triclinic Ag1 Al1 Pd5 in P1 by PBEsol -> formation energy -0.4 eV/atom
monoclinic Ag3 Sc3 Se4 Te2 in C2/m by PET-MAD-S 1.6+D3(BJ) (machine-learned potential) -> formation energy -1.2 eV/atom
trigonal Ga1 Ge1 Sb1 Se1 in P3m1, two-dimensional structure, 1L by r2SCAN+D3(BJ) -> formation energy -0.2 eV/atom
monoclinic Cu1 O4 W1 in P2₁/c by N12 (remark: not the ground state; doubtful: it includes the strain energy of another functional's geometry) -> formation energy -1.4 eV/atom; vs observed: Cu1 O4 W1 (P-1): formation enthalpy = -1105 kJ/mol (298 K)
monoclinic In1 Pd2 Sb1 in P2₁/c by vdW-DF3-opt1 (remark: doubtful: it includes the strain energy of another functional's geometry) -> formation energy -0.5 eV/atom
orthorhombic Cd1 Co6 Si3 Zn2 in Cmmm by PBEsol (remark: doubtful: it relaxed to a cell whose proportions differ from the given one's by over 8%) -> formation energy -0.4 eV/atom
cubic Al4 Cd1 Ir4 Mg3 Rh4 in P4̄3m by PBEsol -> formation energy -0.6 eV/atom
orthorhombic Ca3 Cd2 Zn2 in Immm by HSE06 -> formation energy -0.3 eV/atom
monoclinic Au1 Co3 Cu3 Sc2 in Cm by MACE-MPA-0 (machine-learned potential) -> formation energy -0.3 eV/atom
monoclinic B1 C3 V2 W2 in Cm by RPA@r2SCAN -> formation energy 0.1 eV/atom
orthorhombic Co4 Ni1 Ru1 in Amm2 by r2SCAN (remark: doubtful) -> formation energy 0.1 eV/atom
orthorhombic Rh2 Zr1 in Pnma by vdW-DF-cx (remark: doubtful: it includes the strain energy of another functional's geometry) -> formation energy -0.7 eV/atom
Hg2AlGa3Se4 in Cm by PBEsol -> formation energy -0.4 eV/atom
orthorhombic Cd3 S1 Se3 Zn1 in Amm2 by PET-OMat-S+D3(BJ) (machine-learned potential) -> formation energy -0.6 eV/atom
orthorhombic In2 Ir2 Pd1 Ti3 Zn1 in Amm2 by MS2 (remark: doubtful: it includes the strain energy of another functional's geometry) -> formation energy -0.6 eV/atom
triclinic Cd2 Hg1 S5 Te1 Zn3 in P1 by HSE06 -> formation energy -0.7 eV/atom
monoclinic Mo3 S2 Se4 in Cm, two-dimensional structure, 1L by r2SCAN+D3(BJ) -> formation energy -0.8 eV/atom
tetragonal Ba1 Bi8 Ca3 Mg4 in I4mm by optPBE-vdW -> formation energy -0.6 eV/atom
rhombohedral Cu1 O6 Ru1 Sr2 in R3 by optB88-vdW (remark: doubtful: it includes the strain energy of another functional's geometry) -> formation energy -2.0 eV/atom
hexagonal I1 O1 Rb3 in P6₃/mmc by r2SCAN -> formation energy -1.4 eV/atom
monoclinic In1 N6 Sc2 Y3 in C2/m by HSE06 (remark: doubtful: it includes the strain energy of another functional's geometry) -> formation energy -1.5 eV/atom
orthorhombic Cu2 Te1 in Cmcm by LDA (remark: doubtful: it includes the strain energy of another functional's geometry) -> formation energy 0.2 eV/atom; vs observed: Cu2 Te1 (phase not stated): formation enthalpy = -10 kcal/mol (298 K)
tetragonal Pb1 S1 Se1 Sn3 Te2 in I4mm by r2SCAN (remark: doubtful: it includes the strain energy of another functional's geometry) -> formation energy -0.3 eV/atom
tetragonal Pt1 Rh4 Ti5 in P4/mmm by r2SCAN+D3(BJ) (remark: doubtful: it includes the strain energy of another functional's geometry) -> formation energy -0.8 eV/atom
AgCu3In in P-1 by HSE06 (remark: doubtful: it includes the strain energy of another functional's geometry) -> formation energy 0.0 eV/atom
monoclinic Br6 Mn1 V2 in C2/m by rVV10 (remark: not the ground state) -> formation energy -1.1 eV/atom
alpha-WP₂ by r2SCAN-L (remark: doubtful: it includes the strain energy of another functional's geometry) -> formation energy -0.3 eV/atom
hexagonal Cd12 Gd3 La1 in P6̄m2 by r2SCAN -> formation energy -0.3 eV/atom
cubic Cr3 Ru4 V1 in Im3̄m by RPA@PBEsol (remark: doubtful: it includes the strain energy of another functional's geometry) -> formation energy 0.0 eV/atom
bixbyite In2O3 in Ia-3 by LDA (remark: doubtful: it includes the strain energy of another functional's geometry) -> formation energy -1.9 eV/atom; vs observed: formation enthalpy = -221.3 kcal/mol (298 K)
rhombohedral Al1 Au4 Mg2 Sr1 in R3̄m by PBEsol -> formation energy -0.6 eV/atom
rhombohedral Mg3 Zr2 in R3̄m by LDA (remark: doubtful: it includes the strain energy of another functional's geometry) -> formation energy 0.1 eV/atom